crystal, space group, system, functional, remark, result
Nb5Se4(101) surface, I4/m, 12.9 Å thick film, HSE06 hybrid DFT, doubtful: it includes the strain energy of another functional's geometry, surface energy per unit area 1.35 J m-2
Sn2Hf3S3Se7, P3m1, "As-for-S substitution (site 2 of 3), substitution level 1/9", r²SCAN+D3(BJ), -, a 3.747 angstrom; c-axis lattice parameter 30.47 angstrom; average distance from the dopant site to its 3 nearest neighbors 2.646 angstrom; volumetric strain based on volume per atom -0.508 %
NiPtHf2Si2(11-20) surface, R3m, 8.3 Å thick film, r2SCAN meta-GGA, -, average nearest-neighbor distance 2.436 angstrom; slab thickness d between the centres of the outermost atoms 6.462 angstrom; shortest interatomic distance 2.316 angstrom
NiPtCe2Mg4, Pm, -, GGA-PBEsol, -, calculated band gap Eg 0.00 eV
Al3P2Sb, Imm2, "(010) surface, 12.1 Å film", r2SCAN meta-GGA, -, electron affinity χ 4.26 eV
LaZnPO, P4/nmm, "(101) surface, 7.3 Å film", r²SCAN+D3(BJ), -, ionization potential (IP) 3.07 eV
AlIn2N2P(010) surface, Imm2, 5.0 Å thick film, HSE06 hybrid DFT, -, N(E) within ~0.2 eV of EF 0.134 states/eV per atom
AlGa3SiO8, Cm, "P-for-O substitution (site 6 of 8), substitution level 1/16", PBEsol+SOC, -, cell spin magnetic moment 1 μ_B; maximum site-projected spin moment 0.326 μ_B; maximum absolute local orbital moment 0.003 μ_B
InRhNbLi, F-43m, -, GGA-PBEsol, -, volume per atom 15.4 Å³/atom
ZrSe2Br2, P-1, -, HSE06+D3, -, a 6.802 angstrom; cell parameter along the b axis 7.080 angstrom; c-axis lattice parameter 7.507 angstrom; calculated density 4.743 g/cc; average nearest-neighbor distance 2.557 angstrom; mean layer spacing 6.780 angstrom
CuNi2Ru(11-20) surface, R3m, 3.8 Å thick film, HSE06 hybrid DFT, doubtful: it includes the strain energy of another functional's geometry, surface energy per unit area 1.76 J m-2
FeSc5, P-1, -, r²SCAN+rVV10, -, N(E) within ~0.4 eV of EF 1.032 states/eV per atom
chalcopyrite CdGeAs2, -, "Y-for-Cd substitution, substitution level 1/10", GGA-PBEsol, -, ΔE_sub -0.71 eV
Ga3AlSeTe5, Cm, "(010) surface, 8.3 Å film", r²SCAN+rVV10, -, electron affinity χ 3.97 eV
InAl3As2Sb2, P-4m2, "P substituting for Sb, 1 in 8", r2SCAN meta-GGA, -, a 4.236 angstrom; c-axis lattice parameter 11.96 angstrom; average distance from the dopant site to its 4 nearest neighbors 2.429 angstrom; volumetric strain based on volume per atom -2.277 %
CoNi2Cu, I4/mmm, -, GGA-PBEsol, -, formation energy per atom 0.06 eV per atom
Cu2NiSr(11-20) surface, R3m, 8.2 Å thick film, MS1, -, work function φ 3.25 eV
ordered In0.25Al0.75P0.5Sb0.5(11-20) surface, P3m1, 6.3 Å thick film, r2SCAN meta-GGA, -, electron affinity χ 4.42 eV
Al3CuPd2, P4/mmm, -, GGA-PBEsol, -, min. optical phonon freq. at Γ (imag. as negative) 90.07 1/cm
Al2Ga4N3P3, R3, "neutral Ga vacancy (next to 3 N and 1 P), 24-atom host supercell", GGA-PBEsol, -, cell spin magnetic moment 0.981 μ_B; maximum site-projected spin moment 0.151 μ_B
beta-InSe, -, "Ir-for-In substitution, substitution level 1/16", HSE06+D3(BJ), doubtful, cell spin magnetic moment 0.500 μ_B; maximum site-projected spin moment 0.294 μ_B
Sc3Pt2Sn3, P-62m, "(10-10) surface, 19.3 Å film", HSE06 hybrid DFT, doubtful: it includes the strain energy of another functional's geometry, surface energy per unit area 1.45 J m-2
Ga2Al2P3Sb, C2, "neutral P-on-Al antisite, 32-atom cell, from the pure elements", GGA-PBEsol, -, formation enthalpy 2.41 eV
Zr5Ga2Sb, Fmmm, -, DFT-LDA, -, N(E) within ~0.4 eV of EF 1.156 states/eV per atom
CuAuBa2As2, P-6m2, "Ni-for-Cu substitution, substitution level 1/4", HISS, -, N(E) within ~0.4 eV of EF 0.135 states/eV per atom
Ni5CoS8, F-43m, "Se-for-S substitution (next to 4 Ni), doped with 6.25% selenium", GGA-PBEsol, -, N(E) within ~0.4 eV of EF 0.580 states/eV per atom
ordered Hf2.5Ti0.5MoN4, P2/m, -, PET-OMat-S (machine-learned potential), -, formation energy per atom -1.41 eV per atom
KTlO2, R-3m, "(11-20) surface, 8.6 Å film", r2SCAN meta-GGA, -, surface energy per unit area 0.67 J m-2
TiGe3O8, P2/m, -, DFT-LDA, -, calculated width of the largest electronic gap close to EF 1.268 eV; calculated E_gap (HOMO-LUMO) 1.268 eV
SnTi2Ca2O8, C2/m, -, MACE-MPA-0 (machine-learned potential), -, volume per atom 13.3 Å³/atom
ordered Mg0.5Cd0.25Zn0.25Se, P3m1, "Al-for-Cd substitution, substitution level 1/4", HSE06 hybrid DFT, -, ΔE_sub 0.86 eV
Zr2Pd4ZnAl, P-3m1, -, BLYP, -, N(E) within ~0.4 eV of EF 0.609 states/eV per atom